First-principles data

Formula & Space group & Case & experimental value & Functional & Remark & Formation energy per atom [eV per atom] \\
\hline
monoclinic MoWS2Se2 & Cm, #8 & - & - & r2SCAN+D3(BJ) & doubtful: it includes the strain energy of another functional's geometry & -0.85 \\
triclinic Si10C8SnGe & P1, #1 & - & - & TPSS & doubtful: it includes the strain energy of another functional's geometry & 0.16 \\
Ni2GeSi & P21 & - & - & DFT (PBE) & doubtful: it includes the strain energy of another functional's geometry & -0.23 \\
InGa2Al2Sb5 & Imm2 & - & - & PBE+D3 & doubtful: it includes the strain energy of another functional's geometry & -0.16 \\
tetragonal In8NiCuAg2 & P422, #89 & - & - & SevenNet-l3i5 (machine-learned potential) & - & -0.05 \\
triclinic AuAgK2O4 & P-1, #2 & - & - & SevenNet-l3i5+D3(BJ) (machine-learned potential) & - & -0.69 \\
monoclinic tungsten sulfoselenide & C2/m, #12 & two-dimensional (2D) nanosheet, 1-layer & - & optB86b-vdW & doubtful: it includes the strain energy of another functional's geometry & -0.70 \\
orthorhombic Mo2WSi6 & C222, #21 & - & - & SevenNet-0 (machine-learned potential) & - & -0.48 \\
monoclinic MoWS2Te2 & Pm, #6 & - & - & PBE+D3(BJ) & - & -0.55 \\
hexagonal ScInSe3 & P63/mmc, #194 & - & - & PET-OMat-S (machine-learned potential) & - & -0.95 \\
tetragonal PbSrBa2O & P4/mmm, #123 & - & - & DFT (PBE) & - & -1.39 \\
rhombohedral GeBi2S2Te2 & R3m, #160 & two-dimensional (2D) nanosheet, 1-layer & - & rev-vdW-DF2 & doubtful: it includes the strain energy of another functional's geometry & -0.17 \\
rhombohedral GaInSSe & R3m, #160 & - & - & PBE+D3(BJ) & - & -0.56 \\
orthorhombic magnesium germanium nitride & - & - & - & DFT (PBE) & - & -0.55 \\
beta-tin(IV) nitride & - & - & - & r2SCAN+D3(BJ)+SOC & doubtful: it includes the strain energy of another functional's geometry & 0.17 \\
hexagonal ReMgN2 & P63/mmc, #194 & - & - & r2SCAN meta-GGA & - & -0.45 \\
rock salt lithium iodide & - & - & formation enthalpy -1.41 eV/atom (single crystal, 298 K) & r2SCAN meta-GGA & - & -1.49 \\
rhombohedral W2MoC3 & R32, #155 & - & - & DFT (PBE) & - & -0.21 \\
orthorhombic ZnHg2SeTe2 & Imm2, #44 & - & - & PBE+D3(BJ) & doubtful: it includes the strain energy of another functional's geometry & -0.21 \\
monoclinic SnCdI2Br2 & C2/m, #12 & - & - & DFT-LDA & doubtful: it includes the strain energy of another functional's geometry & -0.93 \\
monoclinic Mo2NbZr3N6 & Cm, #8 & - & - & DFT-LDA & doubtful: it includes the strain energy of another functional's geometry & -1.40 \\
trigonal Sn3Ag5Pd3Co & P3m1, #156 & - & - & DFT (PBEsol) & - & -0.12 \\
orthorhombic indium tantalate & Cmcm, #63 & - & - & r2SCAN meta-GGA & doubtful: it includes the strain energy of another functional's geometry & -2.46 \\
rhombohedral Cd3Nb2SbP3 & R3m, #160 & - & - & LAK & doubtful: it includes the strain energy of another functional's geometry & -0.02 \\